Simulation summary

trigonal ordered In0.25Ga0.75Te in P3m1, trigonal by PET-MAD-S 1.6+D3(BJ) (machine-learned potential) → lowest optical phonon at the zone centre (negative if imaginary) 19.26 cm⁻¹
Al2AsP in R3m, +1% biaxial strain in the (11-20) plane by GFN1-xTB (tight binding) → volume 22 Å³ per atom